Simulation summary

- N at the coincidence interface of Ir(111) with bcc Ta(110), most stable site, one solute atom per 0.77 nm², matched at 6:5 surface cells, rotated by 19.5°, Ta strained by 0.8% and -1.3%: r²SCAN (remark: an idealized interface, with no sites tried inside the Ta) minimum N-Ta distance from the solute 2.02 Å, atoms-in-molecules (AIM) charge of the N solute atom -1.72 e, Voronoi volume of the N solute 10.7 Å³
- Ru(0001)/bcc Ta(110) CSL heterointerface containing N, lowest-energy site, 1 solute atom per 0.76 nm², 6:5 coincidence of surface unit cells, 19.5° in-plane rotation, Ta strained by 0.2% and -1.8%: r²SCAN (remark: an idealized interface, with no sites tried inside the Ta) minimum N-Ta distance from the solute 2.01 Å, atoms-in-molecules (AIM) charge of the N solute atom -1.72 e, Voronoi volume of the N solute 10.6 Å³
- Rh(111)/bcc Ta(110) CSL heterointerface containing N, lowest-energy site, 1 solute atom per 0.75 nm², 6:5 coincidence of surface unit cells, 19.5° in-plane rotation, Ta strained by -0.4% and -2.4%: r²SCAN (remark: an idealized interface, with no sites tried inside the Ta) minimum N-Ta distance from the solute 2.00 Å, atoms-in-molecules (AIM) charge of the N solute atom -1.72 e, Voronoi volume of the N solute 10.4 Å³